We ran r2SCAN on HSE06 geometries on Ti on Al's site in wurtzite AlN (space group P63mc) (charge -1, spin 1, about C3v symmetry, nucleus: N with 3 Al at 1.83 to 1.85 Å and 1 Ti at 2.07 Å, 2.07 Å from the atom with the most spin, mean of 3 alike) (remark: in a test radical the isotropic part was over 25% off the all-electron value) and found that its ¹⁴N isotropic hyperfine coupling constant is -0.94 MHz and its axial part b of the ¹⁴N hyperfine interaction (A∥ = a_iso + 2b) is 0.52 MHz.
When vacancy-mediated migration of manganese in orthorhombic Ni2Si (space group Pnma) (on Ni's site, paired with a vacancy of Ni, axes b < a < c) is calculated with PBEsol on r2SCAN geometries (remark: the same calculation in r2SCAN missed its lab check), the activation energy of diffusion at a fixed vacancy concentration is 1.24 eV.
When an O atom (bonded to 4 Zn; 3.57 Å from the defect) at an O vacancy with one H 4.3 Å away (charge -1; as H on metal; the missing O was bonded to 2 In and 2 Zn; the metals nearest to the vacant site are In at 1.7 Å, Zn at 1.9 Å, Zn at 2.0 Å, Zn at 2.6 Å and Zn at 3.3 Å) in non-crystalline In–Ga–Zn oxide with [In]:[Ga]:[Zn] = 1:1:2 is calculated with HSE06 on r2SCAN geometries (remark: such values missed their lab check; a learned potential made the glass; it may ionize in a larger cell; metals trap two of the electrons, and in HSE06 such forms are almost never as stable as charge +1; includes a lasting rearrangement of the glass), the ¹⁷O quadrupole coupling constant (C_Q) is 3.70 MHz.
We ran PBEsol on HSE06 geometries on Cl on O's site next to N on O's site in beta-Ga2O3 (space group C2/m) (charge +1, spin 1/2, on the O site with 3 Ga at a mean 1.91 Å and the O site with 3 Ga at a mean 1.87 Å, about C1 symmetry, nucleus: N with 3 Ga at 1.89 to 1.93 Å, part of the defect and with the most spin) and found that its ¹⁴N isotropic hyperfine coupling constant is 25.5 MHz, its axial part b of the ¹⁴N hyperfine interaction (A∥ = a_iso + 2b) is 37.3 MHz, its ¹⁴N nuclear quadrupole coupling constant is 3.41 MHz and its Voronoi spin population of the atom is 0.798 electrons.